DFT results

Task: estimate the HSE06+D3(BJ)//r2SCAN+rVV10 result for a cluster of 6 Cu atoms on the 2×1-reconstructed Si(100) surface with one Cl adsorbed on each dimer atom (lowest form found, unreacted with the surface) (remark: the same calculation in r2SCAN+rVV10 missed its lab check; an atom lies within the surface; includes the cost of raising sunken adatoms to the surface; a larger cell may hold a lower, longer shape; rests on an intact structure that is metastable against reacting with the surface).
Answer: energy gain per atom on clustering of isolated adatoms (positive if clustering is favourable) 0.59 eV

Q: What does r2SCAN+rVV10 give for a 5-atom In cluster on bare TaC(100) (lowest form found, unreacted with the surface) (remark: this method missed its lab check)?
A: The energy gain per atom on clustering of isolated adatoms (positive if clustering is favourable) is 0.34 eV, the detachment energy of one atom to an isolated adatom is 0.22 eV, the average binding energy per atom of the supported cluster, free-atom reference (positive = bound) is 2.81 eV and the fragmentation energy into adsorbed clusters of 3 and 2 atoms is 0.29 eV.

Task: estimate the rev-vdW-DF2 result for Sb_5 on a bare (110)-oriented rutile TiO2 substrate (lowest form found, unreacted with the surface) (remark: the same calculation in r2SCAN+rVV10 missed its lab check; depends on the slab's thickness).
Answer: energy gain per atom on clustering of isolated adatoms (positive if clustering is favourable) 1.07 eV, detachment energy of one atom to an isolated adatom 1.24 eV, average binding energy per atom of the supported cluster, free-atom reference (positive = bound) 2.64 eV and fragmentation energy into adsorbed clusters of 3 and 2 atoms 1.35 eV

Q: What does rev-vdW-DF2 give for a supported Rh cluster of 6 atoms on α-SiO2(101) (cristobalite) with 4.9 single SiOH/nm² (lowest form found, unreacted with the surface) (remark: the same calculation in r2SCAN+rVV10 missed its lab check; may include a change of the surface itself; the intact adatom is only metastable)?
A: The energy gain per atom on clustering of isolated adatoms (positive if clustering is favourable) is 2.08 eV.

Q: What does RPBE give for a 6-atom In cluster on bare C54-TiSi2(001) (lowest form found, unreacted with the surface) (remark: the same calculation in r2SCAN+rVV10 missed its lab check; rests on an intact structure that is metastable against reacting with the surface; the thin slab distorts; the surface is metastable, as it has a lower form)?
A: The energy gain per atom on clustering of isolated adatoms (positive if clustering is favourable) is 0.20 eV, the detachment energy of one atom to an isolated adatom is 0.35 eV, the fragmentation energy into adsorbed clusters of 4 and 2 atoms is 0.20 eV and the fragmentation energy into adsorbed clusters of 3 and 3 atoms is 0.52 eV.

Task: estimate the rev-vdW-DF2 result for a cluster of 3 W atoms on the 2×1-reconstructed Ge(100) surface with one H adsorbed on each dimer atom (lowest form found, including any reaction with the surface) (remark: the same calculation in r2SCAN+rVV10 missed its lab check; an atom lies within the surface; may include a change of the surface itself; it reacts with the surface, and a lower structure may well be missing).
Answer: energy gain per atom on clustering of isolated adatoms (positive if clustering is favourable) 0.71 eV

Task: estimate the r2SCAN+rVV10 result for a 4-atom Mg cluster on bare β-Mo2N(001) (lowest form found, unreacted with the surface) (remark: this method missed its lab check; a larger cell may hold a lower, longer shape; the slab's magnetism may be an artefact).
Answer: energy gain per atom on clustering of isolated adatoms (positive if clustering is favourable) 0.39 eV, detachment energy of one atom to an isolated adatom 0.78 eV, formation energy per metal atom (reference: bulk metal) -0.43 eV, average binding energy per atom of the supported cluster, free-atom reference (positive = bound) 2.25 eV and fragmentation energy into adsorbed clusters of 2 and 2 atoms 0.84 eV

Task: estimate the rev-vdW-DF2 result for a 2-atom Ru cluster on bare GaAs(110) (lowest form found, including any reaction with the surface) (remark: the same calculation in r2SCAN+rVV10 missed its lab check; an atom lies within the surface; it reacts with the surface, and a lower structure may well be missing).
Answer: energy gain per atom on clustering of isolated adatoms (positive if clustering is favourable) 0.69 eV and formation energy per metal atom (reference: bulk metal) 1.35 eV

Task: estimate the RPBE result for a 5-atom Ta cluster on Rh(111) (lowest form found, unreacted with the surface) (remark: the same calculation in r2SCAN+rVV10 missed its lab check).
Answer: energy gain per atom on clustering of isolated adatoms (positive if clustering is favourable) -0.24 eV, detachment energy of one atom to an isolated adatom -0.16 eV, formation energy per metal atom (reference: bulk metal) 0.45 eV, average binding energy per atom of the supported cluster, free-atom reference (positive = bound) 7.03 eV and fragmentation energy into adsorbed clusters of 3 and 2 atoms 0.06 eV

Task: estimate the r2SCAN+rVV10 result for cluster of 2 Pd atoms on Al(111) (lowest form found, unreacted with the surface) (remark: this method missed its lab check).
Answer: energy gain per atom on clustering of isolated adatoms (positive if clustering is favourable) 0.09 eV, detachment energy of one atom to an isolated adatom 0.18 eV and average binding energy per atom of the supported cluster, free-atom reference (positive = bound) 4.68 eV

Q: What does HSE06+D3(BJ)//r2SCAN+rVV10 give for Mg_4 cluster on monolayer MoTe2 (lowest form found, unreacted with the surface) (remark: the same calculation in r2SCAN+rVV10 missed its lab check)?
A: The energy gain per atom on clustering of isolated adatoms (positive if clustering is favourable) is 0.43 eV, the average binding energy per atom of the supported cluster, free-atom reference (positive = bound) is 0.91 eV and the fragmentation energy into adsorbed clusters of 2 and 2 atoms is 0.98 eV.

Task: estimate the PBEsol result for a 4-atom Zn cluster on monolayer MoSe2 (lowest form found, unreacted with the surface) (remark: the same calculation in r2SCAN+rVV10 missed its lab check).
Answer: energy gain per atom on clustering of isolated adatoms (positive if clustering is favourable) 0.32 eV, detachment energy of one atom to an isolated adatom 0.45 eV, formation energy per metal atom (reference: bulk metal) 1.08 eV, average binding energy per atom of the supported cluster, free-atom reference (positive = bound) 0.50 eV and fragmentation energy into adsorbed clusters of 2 and 2 atoms 0.76 eV

Task: estimate the RPBE result for a 2-atom Zn cluster on Ru(0001), with a quarter layer of O in hcp hollows (2×2) (lowest form found, unreacted with the surface) (remark: the same calculation in r2SCAN+rVV10 missed its lab check).
Answer: energy gain per atom on clustering of isolated adatoms (positive if clustering is favourable) 0.08 eV, detachment energy of one atom to an isolated adatom 0.16 eV, formation energy per metal atom (reference: bulk metal) 0.00 eV and average binding energy per atom of the supported cluster, free-atom reference (positive = bound) 0.74 eV

Q: What does RPBE give for cluster of 2 Re atoms on Co(0001) (lowest form found, unreacted with the surface) (remark: the same calculation in r2SCAN+rVV10 missed its lab check)?
A: The energy gain per atom on clustering of isolated adatoms (positive if clustering is favourable) is 0.75 eV, the detachment energy of one atom to an isolated adatom is 1.51 eV, the formation energy per metal atom (reference: bulk metal) is 2.45 eV and the average binding energy per atom of the supported cluster, free-atom reference (positive = bound) is 4.59 eV.

Q: What does rev-vdW-DF2 give for Fe_6 cluster on the clean GaN(10-10) surface (lowest form found, unreacted with the surface) (remark: the same calculation in r2SCAN+rVV10 missed its lab check; the intact adatom is only metastable; a larger cell may hold a lower, longer shape; the flat form isn't level)?
A: The energy gain per atom on clustering of isolated adatoms (positive if clustering is favourable) is 1.06 eV and the detachment energy of one atom to an isolated adatom is 1.12 eV.

Task: estimate the rev-vdW-DF2 result for the Mg_4 cluster on H-terminated 4H-SiC(0001) (one H per top-layer Si atom) (lowest form found, unreacted with the surface) (remark: the same calculation in r2SCAN+rVV10 missed its lab check; a larger cell may hold a lower, longer shape).
Answer: energy gain per atom on clustering of isolated adatoms (positive if clustering is favourable) 0.24 eV, detachment energy of one atom to an isolated adatom 0.55 eV, formation energy per metal atom (reference: bulk metal) 1.01 eV, average binding energy per atom of the supported cluster, free-atom reference (positive = bound) 0.36 eV and fragmentation energy into adsorbed clusters of 2 and 2 atoms 0.77 eV